DFT results

compound	space group	method	result
TaFeAl	Amm2, no. 38	DFT-r2SCAN	net moment 0.3 μB per atom
Y2Pt9Zn	P4/mmm, no. 123	DFT-r2SCAN	absorption of a small sphere in water (400 to 700 nm) 9.9 μm²/μm³; absorption of a small sphere in water (700 to 1350 nm) 5.7 μm²/μm³
CeYAl2O6	Imm2	r2SCAN+U shifted to the HSE06 gap	onset of direct absorption at 1 per μm 4.35 eV; calculated onset above band gap 0.85 eV; onset of direct absorption at 10 per μm 7.10 eV; direct absorption at 589 nm 0.00 per μm; efficiency of an ideal solar cell 0.5 μm thick by direct absorption 0.4 %
SrGa2Bi	P2_1/m, no. 11	r2SCAN+rVV10	quadrupole coupling size (Bi) 789 MHz; highest NQR line (Bi) 126 MHz
Sr5Tl3	I4/mcm	DFT-r2SCAN	states at the Fermi level 0.61 per eV per atom
AgPd2AuF8	P-1, no. 2	r2SCAN+rVV10	electrons per atom (filled shells, Ag 4d) 9.5; band centre from the valence band top (filled shells, Ag 4d) -2.63 eV; electrons per atom (filled shells, Pd 4d) 8.3; band centre from the valence band top (filled shells, Pd 4d) -1.62 eV; electrons per atom (filled shells, Au 5d) 9.2; band centre from the valence band top (filled shells, Au 5d) -2.70 eV
FePdPtCu	I-4m2, no. 119	DFT-r2SCAN	bulk modulus 200 GPa
BaCu4TiO(PO4)4	P4/nmm, no. 129	DFT-r2SCAN	distance to the next valence band of its spin 0.00 eV
Ba2CuMn(P2O7)2	P1, no. 1	DFT-HSE06	calculated least direct gap 2.63 eV
La4GaCBi	Cmcm, no. 63	DFT-r2SCAN	absorption of a small sphere in water (400 to 700 nm) 16 μm²/μm³; absorption of a small sphere in water (700 to 1350 nm) 6.1 μm²/μm³
AgAlCr4S8	F-43m, no. 216	DFT-r2SCAN	field gradient Vzz (Cr) -0.59 ×10²¹ V/m²; field gradient's asymmetry (Cr) 0.34; quadrupole coupling size (Cr) 2.14 MHz; highest NQR line (Cr) 1.09 MHz
Rb2CaF4	I4/mmm, no. 139	DFT-r2SCAN	mean Bader charge (Rb) 0.90 e; mean Bader charge (Ca) 1.65 e; mean Bader charge (F) -0.86 e